Calculated properties

With PET-OMat-S (machine-learned potential), we obtain for Si7Sn (space group P-4m2) (cell parameters taken from GeSi7) an elastic constant C44 of 59.92 GPa, a Poisson's ratio (Hill average) of 0.287, a longitudinal speed of sound in a polycrystal of 7.243 km/s, a transverse speed of sound in a polycrystal of 3.958 km/s and an elastic Debye temperature of 478.0 K.